First-principles data

With Boltzmann equation in the hybrid HSE06, we obtain for silver cadmium oxide (Ag₂CdO₄) (I4₁/amd) a HSE06 BTE fraction of phonon thermal conductivity arising from intermode tunneling at 300 K of 3.78 %, a ratio of κ_L along the most conductive direction to that along the least conductive at 300 K (Boltzmann transport, HSE06) of 8.97, a smallest principal value of the HSE06 BTE lattice thermal conductivity tensor at 300 K of 2.52 W/mK, a mean ratio of phonon linewidth to phonon frequency at 300 K from the Boltzmann equation with HSE06 force constants of 1.65 % and a Tr(κ_ph)/3 at 300 K at the HSE06 level of 15.93 W/mK.
With r2SCAN, Reuss's bound at 300 K, we obtain for CmO₂ (Fm3̄m) a r2SCAN Reuss-averaged bulk modulus at 300 K of 157.5 GPa.